According to PBE+D3, Cd$_{6}$S$_{2}$SeTe$_{3}$ (Cm, #8) has a hole conductivity effective mass (directional harmonic mean) of 0.212 m0.
At the GGA-PBEsol level, GaSc$_{2}$YN$_{4}$ (I4/mmm, #139) shows a hole conductivity effective mass (directional harmonic mean) of 0.401 m0, a G$_{H}$ of 122.5 GPa, an isotropic Young's modulus in the Voigt–Reuss–Hill (VRH) scheme of 303.8 GPa, a C$_{11}$ of 333.2 GPa and a C$_{12}$ of 88.52 GPa.
At the GGA-PBEsol level, LiPSe2 (Cc) (+0.8% biaxial strain in the (100) plane) shows a hole conductivity effective mass (directional harmonic mean) of 0.372 m0, an E(ε) − E(0) of 0.658 meV atom⁻¹ and a ⟨σ$_{∥}$⟩ (tension positive) of 0.585 GPa.
At the PBE+D3 level, LiCuCl2 (R-3m) shows a hole conductivity effective mass (directional harmonic mean) of 2.087 m0.